| Compound | Case | Theory | Remark | Result |
|---|---|---|---|---|
| amorphous 2:1:2 indium-gallium-zinc oxide | O atom (bonded to 3 In and 1 Zn; 3.94 Å from the defect) at an O vacancy (charge 0; the missing O was bonded to 3 In; nearest metals In at 1.8 Å, In at 1.9 Å, In at 2.5 Å, In at 3.2 Å and Zn at 3.5 Å) | HSE06 on r2SCAN geometries | such values missed their lab check; a learned potential made the glass | ¹⁷O NMR quadrupolar coupling parameter C_Q -2.67 MHz |
| amorphous 5:1:3 indium-gallium-zinc oxide | O atom (bonded to 3 In and 1 Zn at 1.99 to 2.34 Å), undefected host, quenched structure no. 4 | r2SCAN with semicore states | such values missed their lab check; a learned potential made the glass | ¹⁷O NMR quadrupolar coupling parameter C_Q -1.87 MHz |
| amorphous InGaZnO4 quenched at 3 K/ps | O atom (bonded to 1 In, 2 Ga and 1 Zn; 3.12 Å from the defect) at an O vacancy (charge +2; the missing O was bonded to 3 In; nearest metals In at 2.3 Å, In at 2.6 Å, In at 2.7 Å, Ga at 2.8 Å and Ga at 3.1 Å) | LAK on r2SCAN geometries | such values missed their lab check; a learned potential made the glass | ¹⁷O NMR quadrupolar coupling parameter C_Q 3.02 MHz |
| amorphous In-Ga-Zn oxide (In:Ga:Zn = 2:1:1) | O atom (bonded to 2 In, 1 Ga and 1 Zn; 3.13 Å from the defect) at an O vacancy holding two H (charge 0; as two H on metals; the missing O was bonded to 1 In, 1 Ga and 1 Zn; nearest metals Zn at 1.5 Å, Ga at 2.0 Å, In at 2.2 Å, Ga at 2.8 Å and Zn at 3.7 Å) | DFT (r2SCAN) | such values missed their lab check; a learned potential made the glass | ¹⁷O NMR quadrupolar coupling parameter C_Q 2.52 MHz; asymmetry parameter of the nuclear quadrupole interaction 0.43 |
| amorphous 4:2:3 indium-gallium-zinc oxide | O atom (bonded to 1 In, 1 Ga and 1 Zn at 1.83 to 2.18 Å), undefected host, quenched structure no. 3 | DFT (r2SCAN) | such values missed their lab check; a learned potential made the glass | ¹⁷O NMR quadrupolar coupling parameter C_Q 3.46 MHz; asymmetry parameter of the nuclear quadrupole interaction 0.29 |
| amorphous 1:1:2 indium-gallium-zinc oxide | O atom (bonded to 1 Ga and 3 Zn at 1.90 to 2.08 Å), undefected host, quenched structure no. 2 | r2SCAN with semicore states | such values missed their lab check; a learned potential made the glass | ¹⁷O NMR quadrupolar coupling parameter C_Q -1.38 MHz |
| amorphous 10:1:1 indium-gallium-zinc oxide | O atom (bonded to 3 In and 1 Ga; 2.72 Å from the defect) at interstitial H (charge -1; as a hydroxyl; nearest metals In at 2.6 Å, Ga at 2.6 Å, Ga at 2.8 Å, In at 2.8 Å and In at 3.1 Å) | DFT (r2SCAN) | such values missed their lab check; a learned potential made the glass; it may ionize in a larger cell; metals trap two of the electrons, and in HSE06 such forms are almost never as stable as charge +1; includes a lasting rearrangement of the glass | ¹⁷O NMR quadrupolar coupling parameter C_Q -2.49 MHz; asymmetry parameter of the nuclear quadrupole interaction 0.68 |
| amorphous oxide of Ga and Zn in the atomic ratio 2:1 | O atom (bonded to 2 Ga and 1 Zn; 2.44 Å from the defect) at interstitial H (charge -1; as H on metal; nearest metals Ga at 1.6 Å, Ga at 1.9 Å, Ga at 2.6 Å, Zn at 2.7 Å and Zn at 3.2 Å) | LAK on r2SCAN geometries | such values missed their lab check; a learned potential made the glass; usually not the lowest form at this charge | ¹⁷O NMR quadrupolar coupling parameter C_Q 4.68 MHz |